Simulation summary

## YCu2Si2 (space group I4/mmm), (100) surface, 5.9 Å film
LDA results
remark: doubtful: it includes the strain energy of another functional's geometry
surface energy per unit area: 2.0 J/m^2

## Nb2CrRu (space group P4/mmm), (1 1 0) slab, 8.7 Å film
mBEEF results
remark: doubtful: it includes the strain energy of another functional's geometry
surface energy per unit area: 2.7 J/m^2

## Ni4Zn3Ge (space group I4/mmm), (100) surface, 7.7 Å film
HSE results
remark: doubtful: it includes the strain energy of another functional's geometry
surface energy per unit area: 1.4 J/m^2

## Mg2Cd3Se2Te3 (space group Cm), (010) surface, 8.9 Å film
GGA-PBEsol results
surface energy per unit area: 0.3 J/m^2

## ScPd2In2 (space group P-3m1), (0001) slab, 10.9 Å film
WC results
remark: doubtful: it includes the strain energy of another functional's geometry
surface energy per unit area: 1.1 J/m^2

## CaZnGe (space group P63/mmc), (11-20) slab, 6.4 Å film
HSE12 results
remark: doubtful: it includes the strain energy of another functional's geometry
surface energy per unit area: 1.2 J/m^2

## Rb2TiF5 (space group Immm), (0 1 0) slab, 12.6 Å film
MACE-MPA-0 (machine-learned potential) results
surface energy per unit area: 0.4 J/m^2

## molybdenum dioxide (space group Fm-3m), (1 1 1) slab, 8.5 Å film
r²SCAN results
remark: doubtful: two programs disagree under PBEsol
surface energy per unit area: 1.3 J/m^2

## Pb3SnSSe3 (space group Cm), (0 1 0) slab, 4.2 Å film
HSE12+SOC results
remark: doubtful: it includes the strain energy of another functional's geometry
surface energy per unit area: 0.1 J/m^2

## dititanium carbide (space group P-3m1), (10-10) slab, 10.5 Å film
HSE results
remark: doubtful: it includes the strain energy of another functional's geometry
surface energy per unit area: 2.8 J/m^2

## La5YIn6 (space group Immm), (0 1 0) slab, 7.7 Å film
PET-OMat-S (machine-learned potential) results
surface energy per unit area: 0.9 J/m^2

## Mg8Au3Sn2 (space group Cmmm), (0 1 0) slab, 20.5 Å film
mBEEF results
remark: doubtful: it includes the strain energy of another functional's geometry
surface energy per unit area: 0.8 J/m^2

## CsNaPtAs2 (space group Cmcm), (100) surface, 13.6 Å film
HSE results
surface energy per unit area: 0.3 J/m^2

## BaAgInP2 (space group C2/m), (1 1 0) slab, 8.1 Å film
r²SCAN results
surface energy per unit area: 0.6 J/m^2

## Y4AgZn (space group P4/mmm), (1 0 1) slab, 10.2 Å film
optB86b-vdW results
remark: doubtful: it includes the strain energy of another functional's geometry
surface energy per unit area: 1.4 J/m^2

## CuIn2Se3Cl (space group Cm), (010) surface, 4.1 Å film
SevenNet-l3i5 (machine-learned potential) results
surface energy per unit area: 0.3 J/m^2

## Sr2UCu2S5 (space group C2/m), (010) surface, 5.9 Å film
GGA-PBEsol results
surface energy per unit area: 0.9 J/m^2

## LaY2Cu (space group P4/mmm), (1 1 0) slab, 7.4 Å film
r²SCAN results
surface energy per unit area: 0.9 J/m^2

## WCrFeAl (space group F-43m), (1 1 0) slab, 6.2 Å film
PET-OMat-S (machine-learned potential) results
surface energy per unit area: 2.3 J/m^2

## AlB2-type ScZn2, (11-20) slab, 6.4 Å film
r²SCAN results
surface energy per unit area: 1.7 J/m^2

## CdZn4SeTe4 (space group R3m), (11-20) slab, 4.3 Å film
PET-OMat-S+D3(BJ) (machine-learned potential) results
surface energy per unit area: 0.4 J/m^2

## Nb5Pd4Au (space group P4/mmm), (101) surface, 11.1 Å film
r²SCAN results
surface energy per unit area: 2.3 J/m^2

## MgYNi2Ga2 (space group P-3m1), (10-10) slab, 7.2 Å film
vdW-DF2 results
remark: doubtful: it includes the strain energy of another functional's geometry
surface energy per unit area: 1.1 J/m^2

## Zr2Ni4ZnAl (space group P-3m1), (10-10) surface, 3.5 Å film
HISS results
remark: doubtful: it includes the strain energy of another functional's geometry
surface energy per unit area: 2.5 J/m^2

## Y3CuAl5 (space group P-62m), (10-10) slab, 12.0 Å film
r2SCAN+D3(BJ)-ATM results
surface energy per unit area: 1.5 J/m^2

## LiMnF4 (space group P21/c), (0 1 0) slab, 11.6 Å film
r²SCAN results
surface energy per unit area: 0.5 J/m^2

## RbKCaH4 (space group I4mm), (1 0 0) slab, 11.0 Å film
HSE12s results
remark: doubtful: it includes the strain energy of another functional's geometry
surface energy per unit area: 0.3 J/m^2

## Na3LaCl6 (space group R-3), (11-20) surface, 14.0 Å film
PET-OMAD-S (machine-learned potential) results
surface energy per unit area: 0.2 J/m^2

## Ca3CuN2O (space group P4/mmm), (110) surface, 12.3 Å film
GGA-PBEsol results
surface energy per unit area: 0.7 J/m^2

## La4AgAl (space group P4/mmm), (1 1 0) slab, 5.4 Å film
vdW-DF-cx results
remark: doubtful: it includes the strain energy of another functional's geometry
surface energy per unit area: 1.0 J/m^2

## KTlCl2 (space group Fm-3m), (110) surface, 10.6 Å film
WC results
remark: doubtful: it includes the strain energy of another functional's geometry
surface energy per unit area: 0.2 J/m^2

## MgAgCu2 (space group I-4m2), (100) surface, 3.8 Å film
MACE-MPA-0 (machine-learned potential) results
surface energy per unit area: 0.9 J/m^2